At the r2SCAN meta-GGA level, Ir₇CuGe₈ [#6] shows an elastic shear modulus of 74 GPa and a Young's modulus of elasticity of 195 GPa.
At the r2SCAN meta-GGA level, α-trizinc divanadate shows an elastic shear modulus of 52 GPa and a Young's modulus of elasticity of 138 GPa.
According to r2SCAN meta-GGA, AcRhSi₃ [#107] has an elastic shear modulus of 64 GPa and a Young's modulus of elasticity of 162 GPa.
According to r2SCAN meta-GGA, W3B2C2 [P63/mmc] has an elastic shear modulus of 230 GPa and a Young's modulus of elasticity of 570 GPa.
At the r2SCAN meta-GGA level, Ir₂Ga₂Si [#60] shows an elastic shear modulus of 89 GPa and a Young's modulus of elasticity of 233 GPa.
At the r2SCAN meta-GGA level, Ni₃CoTe₈ [#148] shows an elastic shear modulus of 43 GPa and a Young's modulus of elasticity of 97 GPa.
According to r2SCAN meta-GGA, Cd₄Se₃S [#31] has an elastic shear modulus of 15 GPa and a Young's modulus of elasticity of 42 GPa.
According to r2SCAN meta-GGA, L21 YAg₂In has an elastic shear modulus of 27 GPa and a Young's modulus of elasticity of 74 GPa.
According to r2SCAN+rVV10, Pm₂Sn₂O₇ [#227] has an elastic shear modulus of 98 GPa and a Young's modulus of elasticity of 250 GPa.
According to r2SCAN meta-GGA, Na14Hg [P42/mnm] has an elastic shear modulus of 3 GPa and a Young's modulus of elasticity of 7 GPa.
According to r2SCAN meta-GGA, SrHf₂₀Se₁₂ [#11] has an elastic shear modulus of 57 GPa and a Young's modulus of elasticity of 144 GPa.
According to r2SCAN meta-GGA, ZnC₂O₄ (zinc(II) oxalate) [#14] has an elastic shear modulus of 35 GPa and a Young's modulus of elasticity of 87 GPa.
At the r2SCAN meta-GGA level, Mg₂UN₃ [#12] shows an elastic shear modulus of 70 GPa and a Young's modulus of elasticity of 181 GPa.
According to r2SCAN meta-GGA, Ir3Sn7 [Im-3m] has an elastic shear modulus of 73 GPa and a Young's modulus of elasticity of 185 GPa.
At the r2SCAN+rVV10 level, KPa₃O₈ [#166] shows an elastic shear modulus of 51 GPa and a Young's modulus of elasticity of 134 GPa.
At the r2SCAN+rVV10 level, NaCu9 [P-3] shows an elastic shear modulus of 16 GPa and a Young's modulus of elasticity of 44 GPa.